Relaxed structures from a DFT study of C on an inner site of N in free-standing monolayer MoSi2N4

They can include metastable forms and reference structures, such as a clean host or a free molecule. Learned potentials proposed many of the starting structures, and made any amorphous part.

A slab (CMo36N143Si72, charge -1), relaxed in HSE06:
252
Lattice="17.2989 0 0 -8.6494 14.9813 0 0 0 23" pbc="T T F"
N 1.444 0.831 8.005
N 4.327 0.831 8.006
N 7.209 0.832 8.011
N 10.09 0.832 8.011
N 12.971 0.831 8.007
N 15.855 0.831 8.005
N 0 3.332 8.005
N 2.883 3.329 8.013
N 5.766 3.329 8.012
N 8.649 3.329 8.012
N 11.533 3.329 8.012
N 14.416 3.329 8.013
N -1.442 5.829 8.006
N 1.441 5.829 8.006
N 4.324 5.826 8.012
N 7.208 5.826 8.012
N 10.091 5.826 8.012
N 12.974 5.826 8.012
N -2.883 8.324 8.01
N 0 8.325 8.01
N 2.883 8.324 8.01
N 5.766 8.323 8.011
N 8.649 8.323 8.011
N 11.533 8.323 8.011
N -4.324 10.819 8.01
N -1.441 10.82 8.01
N 1.441 10.82 8.011
N 4.324 10.82 8.011
N 7.207 10.82 8.011
N 10.091 10.82 8.011
N -5.764 13.315 8.006
N -2.882 13.316 8.01
N 0 13.316 8.011
N 2.881 13.316 8.011
N 5.763 13.315 8.007
N 8.649 13.317 8.013
Si 0 1.665 8.511
Si 2.883 1.662 8.519
Si 5.765 1.663 8.515
Si 8.649 1.664 8.515
Si 11.534 1.663 8.515
Si 14.416 1.662 8.519
Si -1.44 4.163 8.519
Si 1.439 4.163 8.519
Si 4.322 4.16 8.517
Si 7.207 4.161 8.515
Si 10.092 4.161 8.515
Si 12.977 4.16 8.517
Si -2.881 6.658 8.514
Si 0 6.658 8.514
Si 2.881 6.658 8.514
Si 5.765 6.658 8.515
Si 8.649 6.658 8.515
Si 11.534 6.658 8.515
Si -4.324 9.156 8.514
Si -1.441 9.155 8.514
Si 1.441 9.155 8.514
Si 4.324 9.156 8.515
Si 7.207 9.157 8.515
Si 10.091 9.157 8.515
Si -5.766 11.654 8.514
Si -2.883 11.652 8.514
Si 0 11.652 8.514
Si 2.883 11.652 8.515
Si 5.766 11.654 8.514
Si 8.649 11.655 8.516
Si -4.325 14.149 8.514
Si -1.442 14.149 8.514
Si 1.442 14.149 8.515
Si 4.325 14.149 8.515
Si -7.206 14.15 8.518
Si 7.206 14.15 8.519
N 0 1.665 10.234
N 2.895 1.653 10.244
N 5.769 1.663 10.246
N 8.649 1.664 10.247
N 11.53 1.663 10.246
N 14.404 1.652 10.245
N -1.437 4.177 10.244
N 1.437 4.178 10.244
N 4.325 4.162 10.247
N 7.208 4.161 10.247
N 10.091 4.161 10.247
N 12.974 4.161 10.247
N -2.883 6.661 10.246
N 0 6.663 10.246
N 2.883 6.661 10.246
N 5.766 6.659 10.246
N 8.649 6.658 10.246
N 11.533 6.659 10.246
N -4.324 9.156 10.246
N -1.441 9.157 10.246
N 1.441 9.157 10.246
N 4.324 9.156 10.246
N 7.207 9.155 10.246
N 10.091 9.155 10.246
N -5.764 11.651 10.246
N -2.882 11.652 10.246
N 0 11.652 10.246
N 2.881 11.652 10.247
N 5.764 11.651 10.246
N 8.649 11.652 10.247
N -7.192 14.145 10.244
N -4.321 14.147 10.246
N -1.44 14.148 10.246
N 1.44 14.148 10.247
N 4.321 14.147 10.247
N 7.191 14.146 10.244
Mo 0 -0.001 11.471
Mo 5.768 -0.001 11.478
Mo 8.649 -0.001 11.478
Mo 11.531 -0.001 11.479
Mo -1.442 2.497 11.472
Mo 1.442 2.497 11.471
Mo 4.326 2.495 11.478
Mo 7.208 2.496 11.478
Mo 10.091 2.496 11.478
Mo 12.973 2.495 11.478
Mo -2.882 4.996 11.478
Mo 0 4.998 11.48
Mo 2.882 4.996 11.478
Mo 5.766 4.994 11.478
Mo 8.649 4.994 11.478
Mo 11.533 4.993 11.478
Mo -4.324 7.491 11.477
Mo -1.441 7.493 11.478
Mo 1.441 7.493 11.478
Mo 4.324 7.491 11.478
Mo 7.208 7.491 11.477
Mo 10.091 7.491 11.477
Mo -5.766 9.988 11.477
Mo -2.883 9.988 11.478
Mo 0 9.988 11.478
Mo 2.882 9.988 11.478
Mo 5.765 9.988 11.477
Mo 8.649 9.988 11.477
Mo -7.205 12.485 11.477
Mo -4.323 12.484 11.478
Mo -1.441 12.484 11.478
Mo 1.441 12.484 11.479
Mo 4.323 12.484 11.479
Mo 7.205 12.485 11.478
Mo -5.762 14.979 11.48
Mo 5.762 14.979 11.481
C 0.001 1.664 12.697
N 2.886 1.662 12.714
N 5.769 1.663 12.71
N 8.649 1.664 12.709
N 11.53 1.664 12.71
N 14.413 1.662 12.714
N -1.441 4.165 12.714
N 1.44 4.165 12.714
N 4.325 4.162 12.708
N 7.208 4.161 12.708
N 10.091 4.161 12.709
N 12.974 4.162 12.708
N -2.884 6.661 12.709
N 0 6.663 12.711
N 2.883 6.661 12.709
N 5.766 6.659 12.708
N 8.649 6.658 12.708
N 11.532 6.659 12.708
N -4.325 9.155 12.709
N -1.442 9.157 12.71
N 1.441 9.157 12.71
N 4.324 9.156 12.709
N 7.208 9.155 12.708
N 10.091 9.155 12.708
N -5.764 11.65 12.709
N -2.882 11.651 12.71
N 0 11.652 12.71
N 2.881 11.652 12.71
N 5.764 11.651 12.71
N 8.649 11.652 12.707
N -7.204 14.149 12.714
N -4.32 14.146 12.711
N -1.44 14.148 12.71
N 1.44 14.148 12.711
N 4.32 14.147 12.712
N 7.204 14.148 12.714
Si 2.876 1.66 14.445
Si 5.764 1.663 14.441
Si 8.65 1.664 14.442
Si 11.535 1.663 14.442
Si 14.423 1.66 14.446
Si -1.434 4.157 14.445
Si 1.434 4.157 14.446
Si 4.32 4.159 14.44
Si 7.206 4.161 14.441
Si 10.093 4.16 14.441
Si 12.979 4.158 14.44
Si -2.881 6.657 14.441
Si 0 6.657 14.444
Si 2.881 6.657 14.441
Si 5.765 6.658 14.441
Si 8.649 6.658 14.44
Si 11.534 6.657 14.44
Si -4.324 9.156 14.441
Si -1.442 9.155 14.443
Si 1.441 9.155 14.443
Si 4.324 9.156 14.442
Si 7.208 9.157 14.44
Si 10.091 9.157 14.44
Si -5.766 11.654 14.441
Si -2.883 11.652 14.443
Si 0 11.652 14.443
Si 2.883 11.653 14.443
Si 5.766 11.655 14.441
Si 8.649 11.658 14.439
Si -4.326 14.149 14.444
Si -1.442 14.149 14.443
Si 1.442 14.149 14.443
Si 4.326 14.15 14.444
Si -7.207 14.158 14.445
Si 7.207 14.158 14.445
Si 0 1.664 14.482
N 4.328 0.831 14.947
N 7.209 0.832 14.945
N 10.09 0.832 14.945
N 12.971 0.831 14.947
N 2.883 3.329 14.945
N 5.766 3.329 14.943
N 8.649 3.329 14.944
N 11.533 3.329 14.943
N 14.416 3.328 14.946
N -1.443 5.829 14.947
N 1.443 5.829 14.946
N 4.325 5.826 14.943
N 7.208 5.826 14.943
N 10.091 5.826 14.943
N 12.974 5.825 14.943
N -2.884 8.324 14.945
N 0 8.325 14.946
N 2.883 8.324 14.945
N 5.766 8.323 14.943
N 8.649 8.323 14.943
N 11.532 8.323 14.943
N -4.324 10.819 14.945
N -1.441 10.82 14.946
N 1.441 10.82 14.946
N 4.324 10.819 14.945
N 7.208 10.82 14.943
N 10.091 10.82 14.942
N -5.763 13.314 14.946
N -2.881 13.316 14.946
N 0 13.316 14.946
N 2.881 13.316 14.947
N 5.763 13.315 14.947
N 8.649 13.318 14.945
N 1.456 0.824 14.995
N 15.842 0.824 14.995
N 0 3.345 14.995

A slab (CMo36N143Si72, charge -2, net moment 1 μB), relaxed in r2SCAN+rVV10:
252
Lattice="17.3378 0 0 -8.6689 15.015 0 0 0 23" pbc="T T F"
N 1.447 0.833 7.992
N 4.337 0.833 7.992
N 7.225 0.834 7.995
N 10.113 0.834 7.995
N 13 0.833 7.992
N 15.89 0.833 7.991
N 0 3.34 7.991
N 2.89 3.337 7.999
N 5.78 3.337 7.997
N 8.669 3.337 7.995
N 11.558 3.337 7.996
N 14.448 3.337 7.998
N -1.445 5.843 7.992
N 1.445 5.843 7.993
N 4.334 5.84 7.996
N 7.224 5.84 7.995
N 10.114 5.839 7.995
N 13.003 5.84 7.996
N -2.89 8.343 7.995
N 0 8.344 7.995
N 2.889 8.343 7.995
N 5.779 8.342 7.996
N 8.669 8.342 7.996
N 11.558 8.342 7.995
N -4.334 10.844 7.995
N -1.445 10.845 7.995
N 1.444 10.845 7.995
N 4.333 10.844 7.995
N 7.224 10.844 7.996
N 10.114 10.844 7.997
N -5.776 13.345 7.993
N -2.888 13.346 7.995
N 0 13.346 7.995
N 2.887 13.346 7.995
N 5.776 13.345 7.992
N 8.669 13.347 7.999
Si 0 1.669 8.503
Si 2.89 1.667 8.51
Si 5.778 1.667 8.507
Si 8.669 1.668 8.506
Si 11.559 1.667 8.506
Si 14.448 1.666 8.509
Si -1.443 4.172 8.51
Si 1.443 4.172 8.511
Si 4.332 4.17 8.509
Si 7.223 4.171 8.506
Si 10.114 4.17 8.506
Si 13.005 4.17 8.508
Si -2.888 6.673 8.506
Si 0 6.674 8.506
Si 2.888 6.674 8.506
Si 5.778 6.673 8.506
Si 8.669 6.673 8.506
Si 11.559 6.673 8.506
Si -4.334 9.176 8.506
Si -1.445 9.176 8.506
Si 1.444 9.176 8.506
Si 4.334 9.176 8.506
Si 7.224 9.177 8.506
Si 10.114 9.177 8.506
Si -5.779 11.68 8.506
Si -2.889 11.678 8.506
Si 0 11.678 8.506
Si 2.889 11.679 8.506
Si 5.778 11.68 8.506
Si 8.669 11.681 8.508
Si -7.222 14.182 8.511
Si -4.334 14.181 8.506
Si -1.445 14.181 8.506
Si 1.444 14.181 8.506
Si 4.334 14.181 8.506
Si 7.222 14.182 8.511
N 0.001 1.668 10.222
N 2.9 1.659 10.233
N 5.779 1.667 10.235
N 8.67 1.667 10.234
N 11.557 1.669 10.234
N 14.437 1.657 10.232
N -1.44 4.186 10.232
N 1.438 4.185 10.233
N 4.335 4.17 10.235
N 7.225 4.172 10.234
N 10.112 4.171 10.234
N 13.005 4.17 10.235
N -2.891 6.675 10.234
N 0.001 6.676 10.235
N 2.89 6.677 10.234
N 5.777 6.673 10.235
N 8.67 6.672 10.234
N 11.559 6.675 10.234
N -4.333 9.175 10.234
N -1.444 9.179 10.234
N 1.443 9.177 10.234
N 4.335 9.175 10.234
N 7.224 9.178 10.235
N 10.112 9.176 10.234
N -5.777 11.679 10.234
N -2.89 11.678 10.235
N 0.001 11.677 10.234
N 2.889 11.68 10.235
N 5.776 11.677 10.234
N 8.67 11.678 10.235
N -7.211 14.178 10.233
N -4.33 14.178 10.234
N -1.443 14.182 10.235
N 1.442 14.18 10.234
N 4.332 14.178 10.234
N 7.209 14.18 10.233
Mo 0 0.002 11.473
Mo 5.78 -0.001 11.479
Mo 8.669 0 11.479
Mo 11.557 -0.001 11.479
Mo 14.444 0 11.481
Mo -1.445 2.502 11.472
Mo 1.444 2.502 11.473
Mo 4.334 2.501 11.478
Mo 7.224 2.502 11.478
Mo 10.114 2.503 11.478
Mo 13.004 2.5 11.478
Mo -2.887 5.006 11.478
Mo -0.001 5.009 11.481
Mo 2.888 5.007 11.478
Mo 5.778 5.004 11.478
Mo 8.669 5.005 11.478
Mo 11.559 5.005 11.478
Mo -4.334 7.507 11.478
Mo -1.445 7.509 11.479
Mo 1.445 7.509 11.479
Mo 4.333 7.508 11.478
Mo 7.224 7.508 11.478
Mo 10.114 7.508 11.478
Mo -5.779 10.01 11.478
Mo -2.889 10.01 11.478
Mo 0 10.01 11.479
Mo 2.889 10.01 11.478
Mo 5.778 10.011 11.478
Mo 8.669 10.012 11.478
Mo -7.223 12.514 11.478
Mo -4.333 12.513 11.479
Mo -1.445 12.513 11.479
Mo 1.444 12.513 11.479
Mo 4.333 12.512 11.479
Mo 7.222 12.514 11.478
Mo -5.776 15.013 11.481
C 0.001 1.668 12.707
N 2.892 1.667 12.727
N 5.78 1.667 12.722
N 8.67 1.668 12.722
N 11.557 1.669 12.722
N 14.444 1.665 12.727
N -1.443 4.176 12.727
N 1.442 4.174 12.726
N 4.335 4.17 12.72
N 7.225 4.173 12.721
N 10.112 4.171 12.721
N 13.004 4.17 12.72
N -2.892 6.675 12.722
N 0.001 6.677 12.723
N 2.89 6.677 12.722
N 5.778 6.673 12.721
N 8.67 6.672 12.721
N 11.559 6.675 12.721
N -4.333 9.175 12.722
N -1.445 9.179 12.723
N 1.443 9.177 12.723
N 4.335 9.175 12.722
N 7.224 9.178 12.721
N 10.112 9.175 12.721
N -5.777 11.679 12.722
N -2.89 11.677 12.723
N 0.001 11.677 12.723
N 2.889 11.68 12.723
N 5.776 11.677 12.722
N 8.669 11.678 12.72
N -7.221 14.18 12.726
N -4.33 14.178 12.724
N -1.443 14.182 12.723
N 1.442 14.18 12.723
N 4.331 14.178 12.724
N 7.22 14.182 12.726
Si 4.33 4.169 14.449
Si 7.223 4.17 14.45
Si 10.115 4.17 14.45
Si 13.008 4.168 14.448
Si 5.778 6.673 14.449
Si 8.669 6.673 14.45
Si 11.56 6.673 14.45
Si 7.224 9.177 14.449
Si 10.114 9.177 14.449
Si 8.669 11.684 14.448
Si 0 1.668 14.487
Si 2.883 1.664 14.455
Si 5.778 1.667 14.45
Si 8.669 1.668 14.451
Si 11.56 1.667 14.451
Si 14.455 1.664 14.455
Si -1.438 4.167 14.455
Si 1.437 4.167 14.454
Si -2.888 6.673 14.45
Si 0 6.673 14.453
Si 2.888 6.673 14.451
Si -4.334 9.176 14.45
Si -1.445 9.176 14.452
Si 1.445 9.176 14.452
Si 4.334 9.176 14.451
Si -5.779 11.681 14.45
Si -2.89 11.679 14.452
Si 0 11.679 14.452
Si 2.889 11.679 14.452
Si 5.779 11.681 14.451
Si -7.223 14.189 14.454
Si -4.335 14.181 14.453
Si -1.445 14.181 14.452
Si 1.445 14.181 14.452
Si 4.335 14.182 14.453
Si 7.223 14.19 14.454
N 1.459 0.826 15.008
N 4.339 0.833 14.962
N 7.225 0.834 14.961
N 10.113 0.834 14.961
N 12.999 0.833 14.962
N 15.878 0.826 15.009
N 2.89 3.337 14.96
N 5.779 3.337 14.958
N 8.669 3.337 14.96
N 11.559 3.337 14.959
N 14.448 3.336 14.961
N 0 3.353 15.008
N -1.446 5.844 14.961
N 1.446 5.844 14.961
N 4.335 5.839 14.959
N 7.224 5.84 14.96
N 10.114 5.839 14.96
N 13.003 5.839 14.959
N -2.89 8.343 14.961
N 0 8.344 14.962
N 2.89 8.343 14.961
N 5.78 8.342 14.959
N 8.669 8.341 14.959
N 11.558 8.342 14.96
N -4.334 10.843 14.961
N -1.445 10.845 14.962
N 1.445 10.845 14.962
N 4.333 10.844 14.961
N 7.224 10.844 14.959
N 10.114 10.844 14.958
N -5.776 13.344 14.961
N -2.887 13.346 14.962
N 0 13.346 14.962
N 2.887 13.346 14.963
N 5.776 13.344 14.962
N 8.668 13.347 14.96

A slab (CMo36N143Si72, net moment 1 μB), relaxed in rev-vdW-DF2:
252
Lattice="17.4158 0 0 -8.7079 15.0825 0 0 0 23" pbc="T T F"
N 1.454 0.837 7.987
N 4.356 0.836 7.988
N 7.257 0.837 7.991
N 10.159 0.837 7.991
N 13.06 0.836 7.988
N 15.962 0.837 7.987
N 0 3.354 7.987
N 2.902 3.351 7.995
N 5.805 3.351 7.992
N 8.708 3.352 7.991
N 11.611 3.351 7.992
N 14.514 3.351 7.995
N -1.451 5.868 7.988
N 1.451 5.868 7.988
N 4.353 5.865 7.992
N 7.256 5.865 7.991
N 10.159 5.865 7.991
N 13.062 5.865 7.992
N -2.903 8.38 7.991
N 0 8.381 7.99
N 2.903 8.38 7.991
N 5.805 8.379 7.991
N 8.708 8.379 7.991
N 11.611 8.379 7.991
N -4.353 10.893 7.991
N -1.451 10.893 7.99
N 1.451 10.893 7.99
N 4.353 10.893 7.991
N 7.256 10.894 7.992
N 10.159 10.894 7.992
N -5.803 13.406 7.988
N -2.901 13.406 7.99
N 0 13.406 7.99
N 2.901 13.406 7.99
N 5.803 13.406 7.988
N 8.708 13.408 7.995
Si 0 1.676 8.488
Si 2.903 1.674 8.495
Si 5.805 1.675 8.491
Si 8.708 1.675 8.491
Si 11.611 1.675 8.491
Si 14.513 1.674 8.495
Si -1.449 4.191 8.495
Si 1.449 4.191 8.495
Si 4.352 4.188 8.493
Si 7.256 4.189 8.491
Si 10.16 4.189 8.491
Si 13.064 4.188 8.493
Si -2.901 6.703 8.491
Si 0 6.704 8.491
Si 2.901 6.703 8.491
Si 5.804 6.703 8.491
Si 8.708 6.703 8.491
Si 11.611 6.703 8.491
Si -4.353 9.217 8.491
Si -1.451 9.217 8.49
Si 1.451 9.217 8.49
Si 4.353 9.217 8.491
Si 7.256 9.218 8.491
Si 10.159 9.218 8.491
Si -5.805 11.732 8.491
Si -2.902 11.731 8.49
Si 0 11.731 8.49
Si 2.902 11.731 8.49
Si 5.805 11.732 8.491
Si 8.708 11.733 8.493
Si -7.255 14.246 8.495
Si -4.353 14.244 8.491
Si -1.451 14.244 8.49
Si 1.451 14.244 8.49
Si 4.353 14.244 8.491
Si 7.255 14.246 8.495
N 0 1.676 10.225
N 2.914 1.664 10.236
N 5.808 1.674 10.236
N 8.708 1.675 10.235
N 11.608 1.674 10.236
N 14.501 1.663 10.236
N -1.446 4.206 10.236
N 1.446 4.206 10.236
N 4.354 4.189 10.237
N 7.257 4.189 10.235
N 10.159 4.189 10.235
N 13.062 4.189 10.237
N -2.902 6.707 10.236
N 0 6.71 10.236
N 2.902 6.707 10.236
N 5.805 6.704 10.235
N 8.708 6.703 10.235
N 11.611 6.704 10.235
N -4.353 9.218 10.235
N -1.451 9.22 10.235
N 1.451 9.22 10.235
N 4.353 9.218 10.235
N 7.256 9.217 10.235
N 10.16 9.217 10.235
N -5.802 11.73 10.236
N -2.9 11.73 10.235
N 0 11.731 10.235
N 2.9 11.73 10.235
N 5.802 11.73 10.236
N 8.708 11.731 10.237
N -7.24 14.241 10.236
N -4.348 14.241 10.236
N -1.449 14.243 10.235
N 1.449 14.243 10.235
N 4.348 14.241 10.236
N 7.24 14.241 10.236
Mo 8.708 -0.001 11.479
Mo -1.453 2.515 11.473
Mo 1.453 2.515 11.473
Mo 4.356 2.51 11.479
Mo 7.258 2.513 11.479
Mo 10.158 2.513 11.479
Mo 13.06 2.51 11.479
Mo -2.901 5.031 11.479
Mo 0 5.036 11.482
Mo 2.901 5.031 11.479
Mo 5.804 5.027 11.479
Mo 8.708 5.027 11.479
Mo 11.612 5.027 11.479
Mo -4.354 7.543 11.479
Mo -1.451 7.545 11.48
Mo 1.451 7.545 11.48
Mo 4.354 7.543 11.479
Mo 7.256 7.541 11.479
Mo 10.16 7.541 11.479
Mo -5.804 10.055 11.479
Mo -2.901 10.056 11.479
Mo 0 10.057 11.48
Mo 2.901 10.056 11.479
Mo 5.804 10.055 11.479
Mo 8.708 10.056 11.479
Mo -7.252 12.569 11.479
Mo -4.35 12.567 11.48
Mo -1.45 12.568 11.48
Mo 1.45 12.568 11.48
Mo 4.35 12.567 11.48
Mo 7.252 12.569 11.479
Mo -8.708 15.081 11.473
Mo -5.798 15.078 11.482
Mo -2.899 15.08 11.48
Mo 2.899 15.08 11.48
Mo 5.798 15.078 11.482
C 0 1.676 12.703
N 2.906 1.671 12.725
N 5.809 1.674 12.722
N 8.708 1.675 12.723
N 11.607 1.674 12.722
N 14.51 1.671 12.725
N -1.449 4.195 12.725
N 1.449 4.195 12.725
N 4.354 4.189 12.72
N 7.257 4.189 12.722
N 10.159 4.189 12.722
N 13.062 4.189 12.72
N -2.903 6.707 12.722
N 0 6.711 12.724
N 2.903 6.707 12.722
N 5.805 6.704 12.722
N 8.708 6.703 12.722
N 11.611 6.704 12.722
N -4.353 9.217 12.723
N -1.451 9.22 12.724
N 1.451 9.22 12.724
N 4.353 9.218 12.723
N 7.256 9.217 12.722
N 10.16 9.217 12.722
N -5.802 11.729 12.722
N -2.9 11.73 12.724
N 0 11.731 12.724
N 2.9 11.73 12.724
N 5.802 11.729 12.722
N 8.708 11.731 12.72
N -7.251 14.244 12.725
N -4.347 14.241 12.724
N -1.449 14.243 12.724
N 1.449 14.243 12.724
N 4.347 14.241 12.724
N 7.251 14.244 12.725
Si 0 1.676 14.5
Si 2.896 1.671 14.471
Si 5.804 1.675 14.467
Si 8.708 1.676 14.468
Si 11.612 1.675 14.467
Si 14.52 1.671 14.471
Si -1.444 4.186 14.471
Si 1.444 4.186 14.471
Si 4.35 4.187 14.465
Si 7.255 4.189 14.467
Si 10.161 4.189 14.467
Si 13.066 4.187 14.465
Si -2.901 6.703 14.467
Si 0 6.703 14.47
Si 2.901 6.703 14.467
Si 5.804 6.703 14.467
Si 8.708 6.703 14.467
Si 11.612 6.703 14.467
Si -4.354 9.217 14.468
Si -1.451 9.217 14.469
Si 1.451 9.217 14.469
Si 4.354 9.217 14.468
Si 7.257 9.218 14.467
Si 10.159 9.218 14.467
Si -5.805 11.733 14.467
Si -2.903 11.731 14.469
Si 0 11.731 14.47
Si 2.903 11.731 14.469
Si 5.805 11.733 14.467
Si 8.708 11.736 14.465
Si -4.354 14.245 14.47
Si -1.451 14.245 14.469
Si 1.451 14.245 14.469
Si 4.354 14.245 14.47
Si -7.256 14.253 14.471
Si 7.256 14.253 14.471
N 1.465 0.83 15.012
N 4.357 0.837 14.967
N 7.258 0.838 14.967
N 10.158 0.838 14.968
N 13.058 0.837 14.968
N 15.951 0.83 15.013
N 0 3.367 15.012
N 2.902 3.351 14.966
N 5.805 3.352 14.965
N 8.708 3.352 14.966
N 11.611 3.352 14.965
N 14.514 3.351 14.966
N -1.452 5.869 14.967
N 1.452 5.869 14.967
N 4.354 5.865 14.965
N 7.257 5.865 14.966
N 10.159 5.865 14.966
N 13.062 5.865 14.965
N -2.903 8.38 14.967
N 0 8.381 14.969
N 2.903 8.38 14.967
N 5.806 8.379 14.966
N 8.708 8.379 14.966
N 11.61 8.379 14.966
N -4.353 10.892 14.967
N -1.451 10.893 14.969
N 1.451 10.893 14.969
N 4.353 10.892 14.967
N 7.257 10.893 14.965
N 10.159 10.893 14.965
N -5.803 13.404 14.967
N -2.901 13.406 14.969
N 0 13.406 14.969
N 2.901 13.406 14.969
N 5.803 13.404 14.968
N 8.708 13.408 14.966
